* (0001) Fe3Sn surface (space group P6_3/mmc, #194), 8.5-Å-thick slab: DFT-PBE (remark: doubtful: it includes the strain energy of another functional's geometry) E_surf 1.32 J/m^2